First-principles data

compound	symmetry	case	functional	remark	result
AuSi4As2	C2/m	-	HSE06	-	density of states within about 0.2 eV of the Fermi level 0.237 states/eV per atom
Ag1 Au5 In2	Pmm2, #25	in the CoAu5In2 lattice	r2SCAN-L	-	density of states within about 0.2 eV of the Fermi level 0.312 states/eV per atom
Co6 Fe1 Hf2	C2/m, #12	biaxial ε_∥ = +1%, (010) plane	r²SCAN	-	density of states within about 0.2 eV of the Fermi level 0.915 states/eV per atom; spin polarisation near the Fermi level -54.26 %; largest spin moment on one atom 2.522 μB
As1 Se1 Ta1	P4/nmm, #129	-	PBEsol	-	density of states within about 0.2 eV of the Fermi level 0.715 states/eV per atom
Ir6 Mn1 Ti1	P-6m2, #187	-	LDA	-	density of states within about 0.2 eV of the Fermi level 0.762 states/eV per atom; spin polarisation near the Fermi level 29.49 %; largest spin moment on one atom 1.314 μB
Mn1 Ru3 W2	P4/mmm, #123	-	PBEsol	not the ground state	density of states within about 0.2 eV of the Fermi level 0.990 states/eV per atom; spin polarisation near the Fermi level 0.88 %; magnetocrystalline anisotropy (positive for an easy axis) 0.026 meV/atom; magnetocrystalline anisotropy per volume (positive for an easy axis) 0.305 MJ/m³; orbital moment of the most magnetic element 0.009 μB
N4 Sc3 Zr2	R-3m, #166	-	N12	-	density of states within about 0.2 eV of the Fermi level 0.337 states/eV per atom
FeB-type MnB	Pnma, #62	biaxial ε_∥ = +1.5%, (010) plane	SCAN	-	density of states within about 0.2 eV of the Fermi level 0.235 states/eV per atom; spin polarisation near the Fermi level -29.32 %; largest spin moment on one atom 2.334 μB
Nb4Ru5Pt	C2/m	-	r2SCAN+rVV10	-	density of states within about 0.2 eV of the Fermi level 0.582 states/eV per atom
C3 Cr5 Ga2	R-3m, #166	-	PBEsol	-	density of states within about 0.2 eV of the Fermi level 0.995 states/eV per atom
Pt2 S1 Se5 Ti1	P3m1, #156	biaxial ε_∥ = +2%, (0001) plane	rev-vdW-DF2	-	density of states within about 0.2 eV of the Fermi level 0.279 states/eV per atom; energy relative to the unstrained cell 7.601 meV/atom; mean in-plane stress, positive in tension 2.914 GPa
Bi2 Hf6 Sn1	P-62m, #189	-1.5% [0001] uniaxial strain	HSE06	-	density of states within about 0.2 eV of the Fermi level 0.284 states/eV per atom
Al5 Co2 Ni1	R-3m, #166	under 4.5 GPa pressure	r²SCAN	-	density of states within about 0.2 eV of the Fermi level 0.614 states/eV per atom; spin polarisation near the Fermi level -54.50 %; largest spin moment on one atom 1.592 μB
VCr7	I4/mmm	-	PBEsol	-	density of states within about 0.2 eV of the Fermi level 0.599 states/eV per atom; shear modulus (Hill average) 126.0 GPa; Young's modulus (Hill average) 327.5 GPa; elastic constant C11 429.7 GPa; elastic constant C12 241.0 GPa; elastic constant C13 147.6 GPa
Ti2Rh2GaAl	P-6m2	-	optB88-vdW	-	density of states within about 0.2 eV of the Fermi level 0.661 states/eV per atom
SrLiSn	P-6m2	-	HSE03	-	density of states within about 0.2 eV of the Fermi level 0.212 states/eV per atom
NbSnPtSe6	R3	on the lattice of NbSnPtS6	rVV10	-	density of states within about 0.2 eV of the Fermi level 0.502 states/eV per atom
S2 Se2 Ta1 V1	R3m, #160	-	rev-vdW-DF2+SOC	-	density of states within about 0.2 eV of the Fermi level 0.653 states/eV per atom; largest spin moment on one atom 0.738 μB; largest orbital moment on one atom, in size 0.005 μB
Ag1 Cu4 Ir1	P3m1, #156	-	HISS	doubtful: the average over energy may be far from the value at the Fermi level itself, and can even change the other way	density of states within about 0.2 eV of the Fermi level 0.366 states/eV per atom
Ag1 Co1 La2	P4/mmm, #123	-	r²SCAN	-	density of states within about 0.2 eV of the Fermi level 1.013 states/eV per atom; energy relative to the P21/m structure 66.18 meV/atom
MoPd7	I4/mmm	-	LDA	-	density of states within about 0.2 eV of the Fermi level 0.960 states/eV per atom
Ba1 Pb6 Zn1	P4/mmm, #123	in the BaZnIn6 lattice	HISS+SOC	doubtful	density of states within about 0.2 eV of the Fermi level 0.339 states/eV per atom
Au4 Ca1 P2	R-3m, #166	-	vdW-DF3-opt2	-	density of states within about 0.2 eV of the Fermi level 0.172 states/eV per atom
Ag4 Au2 Ni1 Pt1	Pm, #6	biaxial ε_∥ = -3%, (001) plane	PBEsol	-	density of states within about 0.2 eV of the Fermi level 0.446 states/eV per atom; energy relative to the unstrained cell 28.23 meV/atom; mean in-plane stress, positive in tension -10.30 GPa